When SiCl3F(ads) → SiCl3(ads) + F(ads) on CoSi(100) with mixed Co/Si termination is calculated with RPBE//rev-vdW-DF2 (remark: DFT didn't follow the whole path; the reactant is unbound in this method, so this means little), the ETS − EIS, with the adsorbed reactant as initial state is 0.48 eV.
We ran rev-vdW-DF2 on CHOH(ads) → CH(ads) + OH(ads) on Mo3Si(110) with Si termination (remark: this method missed its lab check) and found that its ETS − EIS, with the adsorbed reactant as initial state is 0.41 eV.
When the reaction Rh(EtCp)* → Rh(cyclo[C(CHCH3)CHCHCHCH])* + H* on Rh(111) is calculated with r2SCAN+rVV10//rev-vdW-DF2 (remark: the same calculation in rev-vdW-DF2 missed its lab check; the slab's lower magnetic state isn't used), the ETS − EIS, with the adsorbed reactant as initial state is 0.79 eV.
We ran r2SCAN+rVV10//rev-vdW-DF2 on CH3CCC(CH3)O(ads) → CH3CCCCH3(ads) + O(ads) on NiAl(110) with mixed Al/Ni termination (remark: the same calculation in rev-vdW-DF2 missed its lab check) and found that its ETS − EIS, with the adsorbed reactant as initial state is 0.83 eV and its ETS relative to the gas-phase reactant is -2.16 eV.